Computed values

Compound & Symmetry & Case & Theory & Total boron spin population [electrons] & Total hydrogen spin population [electrons] & Total magnesium spin population [electrons] & Total nitrogen spin population [electrons] \\
\hline
h-boron nitride & P6₃/mmc & Mg-H pair (Mg(B)–Hᵢ), at the measured lattice, charge +1, spin 1/2, about C1 symmetry & DFT-HSE06 & 0.02 & 0.01 & 0.00 & 0.97 \\